ZnBe3Te4 (P-43m), (210) surface, ending in half a plane of Be over Te, from the bulk band edges | DFT-r2SCAN | VBM depth below vacuum: 5.50 eV
LaTiSbO6 (P-31c), (10-12) surface, ending in 2 O over 2 O and TiSb, from the bulk band edges | DFT-r2SCAN | VBM depth below vacuum: 7.56 eV
triclinic Nd2(C2O4)3·6H2O (No. 2), (0 0 1) surface plane, outermost layer H, subsurface CO, from the bulk band edges | DFT-HSE06 (remark: 4f levels left out) | VBM depth below vacuum: 6.22 eV
monoclinic potassium tetrachlorocobaltate (No. 14), (1 0 0) surface plane, outermost layer K, subsurface Cl, from the bulk band edges | DFT-HSE06 | VBM depth below vacuum: 6.57 eV
cubic Mg3SbN (No. 221), (2 1 0) surface plane, outermost layer half a plane of MgSb, subsurface Mg2N, from the bulk band edges | DFT-HSE06 | VBM depth below vacuum: 4.63 eV
bixbyite thulium oxide, (1 1 1) surface plane, outermost layer 3 O, subsurface 3 O and 3 O, from the bulk band edges | DFT-HSE06 (remark: 4f levels left out) | VBM depth below vacuum: 7.08 eV
monoclinic Cs3AlTe3 (No. 14), (1 0 0) surface plane, outermost layer Cs, subsurface CsTe, from the bulk band edges | DFT-HSE06 | VBM depth below vacuum: 4.04 eV
monoclinic Be2Sn2AsP3 (No. 5), (1 1 -1) surface plane, outermost layer P, subsurface Sn, from the bulk band edges | DFT-HSE06 | VBM depth below vacuum: 5.51 eV
monoclinic Rb2WCl6 (No. 12), (2 0 -1) surface plane, outermost layer RbCl3, subsurface W, from the bulk band edges | r²SCAN+U+rVV10 | VBM depth below vacuum: 6.04 eV
BaInGaF6 (P3m1), (11-22) surface, ending in F over half a plane of F and GaF, from the bulk band edges | DFT-r2SCAN | VBM depth below vacuum: 5.42 eV
ZnBeSe2 (Pna21), (010) surface, ending in Se over ZnBe, pattern: 1 of 2 that end so, from the bulk band edges | DFT-r2SCAN | VBM depth below vacuum: 5.99 eV
spinel zinc aluminum selenide, (1 1 1) surface plane, outermost layer half a plane of Al, subsurface Se, from the bulk band edges | DFT-r2SCAN | VBM depth below vacuum: 6.85 eV